Computed values

When GeSiSe₂ in P2₁/m is calculated with r2SCAN+rVV10, the density is 4.23 g/cm³, the energy above competing phases is 114 meV/atom, the cohesive energy is 3.83 eV/atom and the states at Fermi level is 0.02 per eV per atom.